Computed values

DFT-PBEsol run on Nb3RuCN2 (Immm) finished: θ_D^el = 569.8 K
PBEsol+DMFT run on tetragonal NbTa2W2 (I4mm, tetragonal) finished: largest screened d-shell local moment in the paramagnetic phase = 0.045 Bohr magnetons, largest instantaneous d-shell magnetic moment = 1.718 Bohr magnetons, m*/m_band = 1.020
HSEsol run on rhombohedral AlCuO6Sn2 (R3, rhombohedral), at a pressure of 16 GPa (remark: doubtful) finished: calculated band gap = 1.47 eV
HSE06+D3(BJ) run on monoclinic AgAuCl4 (C2/c, monoclinic), -1% biaxial strain parallel to (001) finished: calculated band gap = 1.93 eV
B3LYP run on MgBe3Te4 (P-43m) (remark: doubtful: it includes the strain energy of another functional's geometry) finished: energy of mixing ΔE_mix (reference states: BeTe and MgTe, both in space group F-43m) = 67.61 meV/atom
DFT-r2SCAN run on trigonal Al4AsB2P5 (P3m1, trigonal) finished: volumetric mass density = 2.763 g/cm³, mean nearest-neighbour distance = 2.200 Å, a = 3.681 Å, unit-cell edge length c = 18.40 Å, average B-site bond length (4 nearest neighbors) = 2.165 Å
GFN1-xTB (tight binding) run on rhombohedral Al3As4In (R3m, rhombohedral) finished: volume per atom = 22.7 Å^3/atom
DFT-HSE06 run on orthorhombic AgCuGa2Pt4 (Cmmm, orthorhombic) finished: v_t (polycrystal) = 1.804 km/s, θ_D^el = 247.7 K
DFT-r2SCAN run on Au2MgSiO4 (C2/m) finished: effective mass of electrons = 0.34 m_0
r2SCAN+rVV10 run on orthorhombic GeSn (Pmna, orthorhombic), same cell size and shape as SiSn finished: N(E) within ~0.2 eV of E_F = 0.071 states/eV per atom
MACE-MPA-0 (machine-learned potential) run on cubic AlCa2O6Ta (Fm-3m, cubic) finished: B_0 = 171 GPa
DFT (LDA) run on In4NP2As (Pmm2) finished: volume per atom = 22.7 Å^3/atom
Stillinger-Weber (force field) run on CdZnSeTe (Pmm2), +1% biaxial strain in the (001) plane finished: volume per atom = 28.3 Å^3/atom
DFT-r2SCAN run on triclinic Na4SSe3Sn2Te2 (P1, triclinic) finished: enthalpy of formation = -0.84 eV/atom
DFT-r2SCAN run on CaNiCuSi (P-6m2) finished: N(E) within ~0.2 eV of E_F = 0.439 states/eV per atom
LAK run on ZrVNb2N4 (Pmm2) finished: calculated band gap = 0.00 eV